DFT results

1. HfTiNi2Si2 (R3m), (11-20) surface, 6.0 Å film: DFT-PBEsol calculated band gap 0.00 eV
2. MgZn₂SSe₂ (100) (I4̄m2, #119), slab thickness = 6.0 Å: DFT-HSE06 electron affinity 3.27 eV
3. TaVO5 (P4/n), (100) surface, 10.2 Å film: sX-LDA (remark: doubtful: the cell's symmetry or starting geometry may have kept it from a lower structure) electron affinity 6.04 eV
4. Na₂HSI (P2₁/m, #11), substitutional Cl on the S site, 1/8 substitution: RS-DDH (remark: doubtful: differences from other cells or methods may come from unequal k-meshes, smearings or other settings) largest spin moment on one atom 0.308 μB
5. VWGeSi₃ (110) (P4mm, #99), slab thickness = 9.0 Å: DFT-HSE06 density of states within about 0.2 eV of the Fermi level 0.456 states/eV per atom
6. AuCu2Sn3 (R-3), (11-20) surface, 7.3 Å film: DFT-r2SCAN density of states within about 0.2 eV of the Fermi level 0.515 states/eV per atom
7. SiTe₂ (P2₁/c, #14), two-dimensional structure, thickness of 2 layers: HSE03 calculated band gap 1.75 eV
8. intermetallic NiAg₂Al₄ (100) (I4mm, #107), slab thickness = 7.1 Å: v2-sregTM (remark: doubtful: the cells may differ in a second way, such as a distortion that only some of them made, so their differences needn't come from the stated change) density of states within about 0.2 eV of the Fermi level 0.367 states/eV per atom